Calculated properties

We ran r²SCAN+rVV10 on Hf(OEt)4 adsorbed on Si(100)-(2×1), with one OH and one H on each dimer, and every OH on the same side of the row (coverage 0.42 per nm², intact) (remark: partly dissociated, with a bond stretched by over 18%; a bond of the surface opens) and found that its net Bader charge on the adsorbate is -0.11 e and its vacuum level shift on adsorption is -0.13 eV.
We ran harmonic transition-state theory on rev-vdW-DF2 on CH3C(N)NC(CH2)O* dissociation to CH3C(N)NC(CH)O* + H* at the (111) surface of copper (remark: this method missed its lab check on barriers) and found that its log10 of the forward rate constant in s⁻¹ (200 °C) is 0.5, its log10 of the forward rate constant in s⁻¹ (300 °C) is 2.7, its log10 of the forward rate constant in s⁻¹ (400 °C) is 4.3 and its log10 of the backward rate constant in s⁻¹ (300 °C, per site at unit coverages) is 8.4.
We ran DD-RSH-CAM on interstitial Cu in cubic Y2O3 [Ia-3] (remark: a lower state may be missing; the carriers may be the host's own; this method missed its lab check on levels) and found that its zero phonon line (electron capture at charge +2) is 3.84 eV, its relaxation energy (electron capture at charge +2) is 1.87 eV, its emission peak if radiative (electron capture at charge +2) is 1.97 eV and its emission width at 300 K (electron capture at charge +2) is 0.84 eV.
When the gas-phase dissociative ionization e⁻ + InCl2(OSiH3) → InCl2⁺ + SiH3O + 2 e⁻ is calculated with ωB97M-V//ωB97X-D3(BJ) (remark: not checked against measurements), the thermochemical threshold energy at 0 K is 11.74 eV.
When cubic cobalt monoaluminide (CoAl) [Pm-3m, cubic] is calculated with GGA-PBEsol (remark: not checked against measurements), the bulk ballistic conductance per area at 300 K (along [001]) is 0.486 ×10¹⁵ S/m².
When iridium atom replacing molybdenum in a free-standing 2H-MoSe2 monolayer is calculated with rev-vdW-DF2 (remark: not checked against measurements), the formation energy when neutral (from fcc Ir and bcc Mo) is 3.31 eV.
When rutile TiO2 with 2 Ga for Ti and 2 interstitial Li in 8 formula units (lowest arrangement found, stress-free, space group C2, the ideal rutile cell's axes a ≤ b) is calculated with DFT-LDA (remark: the same calculation in PBEsol on the r2SCAN+rVV10 structure missed its lab check; functionals give different forms of the rutile cell), the optical permittivity along a is 5.84, the optical permittivity along b is 5.92 and the optical permittivity along c is 6.88.
When an O atom (bonded to 1 Ga and 3 Zn; 2.98 Å from the defect) at an O vacancy holding one H (charge +1; as H on metal; the missing O was bonded to 3 Ga; nearest metals Ga at 1.7 Å, Ga at 2.0 Å, Ga at 2.7 Å, Zn at 3.2 Å and Zn at 3.2 Å) in amorphous GaZnO_x (Ga/Zn = 1/1) is calculated with LAK on r²SCAN geometries (remark: such values missed their lab check; a learned potential made the glass), the quadrupole coupling C_Q of ¹⁷O is 2.30 MHz.
We ran LAK on r²SCAN geometries on an O atom (bonded to 2 In and 2 Zn; 3.54 Å from the defect) at an O vacancy (charge +2; the missing O was bonded to 3 In and 2 Zn; nearest metals In at 2.0 Å, In at 2.4 Å, Zn at 2.5 Å, Zn at 2.7 Å and In at 2.7 Å) in amorphous InZnO_x (In/Zn = 1/1) (remark: such values missed their lab check; a learned potential made the glass) and found that its quadrupole coupling C_Q of ¹⁷O is -2.03 MHz.
We ran HSE06-D3(BJ)//r²SCAN+rVV10 with a ωB97M-V cluster correction on the etch step (*Ge)(*GeH)(*Si)Si(OH) + H2O(g) → (*GeH)(*Si)Si(OH)2 + *GeH (H2O breaking the Si-Ge back bond) on Si0.5Ge0.5(100)-2×1 with one H saturating the dangling bond of each dimer atom (at the Si that starts bonded to O at 1.66, Si at 2.36, Ge at 2.40 and Ge at 2.47 Å, whose 2.40 Å bond breaks, 1.22 nm² cell) (remark: r2SCAN+rVV10 missed its lab check on barriers; one random arrangement of the alloy) and found that its activation barrier (from the adsorbed state) is 1.55 eV, its transition-state energy (relative to the separated reactants) is 1.08 eV and its reverse barrier is 1.29 eV.
When an In atom (neighbours O at 2.05, 2.13, 2.14, 2.18 and 2.19 Å; nearest metal Ga at 3.05 Å; 3.72 Å from the defect) at interstitial H (charge +1; as a hydroxyl; nearest metals Zn at 2.4 Å, Zn at 2.4 Å, In at 2.5 Å, Zn at 2.8 Å and In at 2.9 Å) in In-Ga-Zn oxide (amorphous, 5:1:6 metal atomic ratio) is calculated with LAK on r²SCAN geometries (remark: such values missed their lab check, which had only other elements; a learned potential made the glass), the quadrupole coupling C_Q of ¹¹⁵In is -124 MHz and the field-gradient asymmetry η is 0.43.
When the point defect V_Y in hexagonal Al3Y [P63/mmc, hexagonal] is calculated with r²SCAN (remark: not checked against measurements; a lower path may exist; an unusually large prefactor, for which the harmonic approximation is untested), the Vineyard attempt frequency (in the basal plane) is 3500 THz.
We ran RPBE at r²SCAN's lattice on Cl on C's site next to interstitial N in 4H-SiC [P63mc] (4H polytype, charge 0, Cs symmetry) and found that its mean distance from N to 2 Si neighbours (for the defect's N) is 1.706 Å.
When the N dopant at the O site of amorphous In-Zn-O with cation ratio In:Zn = 1:2 is calculated with DD-PBE0 (remark: a learned potential made the glass; not checked against measurements, and a related check on crystals missed; a single hole may be bound too weakly), the standard deviation over sites of the effective correlation energy U is 0.55 eV.
We ran r²SCAN molecular dynamics on one impact of a neutral 35 eV Ar atom on clean (110) surface of tungsten (incident along the normal, aimed at a point 0.1 Å from the highest W atom, on a line that passes 0.10 Å from W at the top and 1.48 Å from W 2.1 Å below the top, slab at 0 K, depths below the host's highest atom, negative above it) (remark: one trajectory, not a mean) and found that its kinetic energy of the projectile (at 1 fs) is 35.02 eV, its kinetic energy of the projectile (at 6 fs) is 35.01 eV, its kinetic energy of the projectile (at 11 fs) is 34.90 eV, its kinetic energy of the projectile (at 16 fs) is 34.03 eV, its kinetic energy of the projectile (at 21.3 fs) is 23.76 eV and its kinetic energy of the projectile (at 26.1 fs) is 0.30 eV.
When an O vacancy near the interface of amorphous HfO2 on amorphous In3GaZn2O8 (6.4 Å into the amorphous In3GaZn2O8 from interface 1, at a site bonded to 1 Ga + 2 In + 1 Zn) is calculated with TASK (remark: one site in one model; one charge is only metastable; the glass itself may hold the carrier; not converged with the cell's size; a lower structure may be missing; the same calculation in HSE06 missed its lab check), the transition level above valence band of amorphous In3GaZn2O8 (+2/+1) is 2.71 eV.
We ran r²SCAN on HSE06 geometries on a vacancy of N in wurtzite AlN [P63mc] (charge 0, spin 1/2, about Cs symmetry, nucleus: N with 4 Al at 1.88 to 1.89 Å, 1.88 Å from the atom with the most spin) (remark: in a test radical the isotropic part was over 25% off the all-electron value) and found that its isotropic ¹⁴N hyperfine coupling a is 27.3 MHz and its axial ¹⁴N hyperfine coupling b (A∥ = a + 2b) is 2.79 MHz.
We ran ωB97X-D3(BJ) on gaseous SnH2Br2⁺ (doublet, cation of: dibromodihydridotin) and found that its Hirshfeld charge on the Sn atom is 0.66 e, its Hirshfeld charge on each H atom is 0.01 e, its Hirshfeld charge on each Br atom is 0.16 e, its Hirshfeld spin population on the Sn atom is 0.01, its Hirshfeld spin population on each H atom is 0.00 and its Hirshfeld spin population on each Br atom is 0.50.
When the gas-phase dissociative ionization e⁻ + AlMe3(CO) → AlMe3⁺ + CO + 2 e⁻ is calculated with PBE0-D3(BJ)//ωB97X-D3(BJ) (remark: not checked against measurements), the thermochemical threshold energy at 0 K is 9.09 eV.
When the polar Pca2₁ phase of Hf0.5Zr0.5O2 with 6.25 cat.% Y and compensating vacancies on 1.56% of O sites ((111) film at -1% biaxial strain, one quasi-random Hf15Zr15Y2O63 cell) is calculated with r²SCAN+rVV10 (remark: not checked against measurements), the lattice constant a is 5.233 Å, the lattice constant b is 5.040 Å and the lattice constant c is 5.083 Å.
We ran detailed balance with unit sticking on optB88-vdW//rev-vdW-DF2 on CH2NH adsorbed on Pt(111) (remark: the same calculation in rev-vdW-DF2 missed its lab check on binding energies) and found that its log10 of the desorption rate constant in s⁻¹ (200 °C) is 3.5, its log10 of the desorption rate constant in s⁻¹ (300 °C) is 6.0 and its log10 of the desorption rate constant in s⁻¹ (400 °C) is 7.8.
We ran LAK on r²SCAN geometries on an In atom (neighbours O at 2.12, 2.14, 2.22, 2.24, 2.31 and 2.44 Å; nearest metal In at 3.10 Å; 4.93 Å from the defect) at an O vacancy (charge +1; the missing O was bonded to 1 In and 2 Ga; nearest metals Ga at 1.7 Å, Ga at 1.7 Å, In at 2.6 Å, In at 3.6 Å and In at 3.9 Å) in amorphous InGaO_x (In/Ga = 1/1) (remark: a learned potential made the glass; this form is never the stable one in HSE06) and found that its net s spin on the atom (in its PAW sphere) is 0.005 electrons, its net p spin on the atom (in its PAW sphere) is 0.002 electrons and its net d spin on the atom (in its PAW sphere) is 0.001 electrons.
We ran r²SCAN+rVV10 on a freestanding (11-20)-oriented film of wurtzite GaN (P63mc, 10 cation layers thick) (with 3 H2O taken up on each face per 29 Å² cell) (remark: not checked against measurements; some molecules are loosely bound and turn easily; sensitive to the arrangement of H) and found that its mean bond length in cation layer 7 (counted from the face with the higher vacuum level) is 1.947 Å, its mean bond length in cation layer 8 (counted from the face with the higher vacuum level) is 1.951 Å, its mean bond length in cation layer 9 (counted from the face with the higher vacuum level) is 1.934 Å and its mean bond length in cation layer 10 (counted from the face with the higher vacuum level) is 1.894 Å.
We ran rev-vdW-DF2 on solid Ga(Me)3 (molecular crystal, space group C2/c, 8 formula units per primitive cell) (remark: this method missed its lab check on differences between like compounds; this functional's sublimation energies depend on the pseudopotentials) and found that its static sublimation energy (no vibrations) is 53.1 kJ/mol, its sublimation enthalpy at 298 K is 45.4 kJ/mol, its energy to separate the crystal into unrelaxed molecules is 55.1 kJ/mol and its energy change of a free molecule on relaxing from its shape in the crystal is -2.0 kJ/mol.